Simulation summary

P at the (11-21)[1-100] symmetric tilt grain boundary in hcp Ru, 1.19 solute atoms per nm²; RPBE (remark: the same calculation in r2SCAN missed its lab check); segregation energy from its most stable site in bulk Ru (negative if bound) (most stable site) -1.10 eV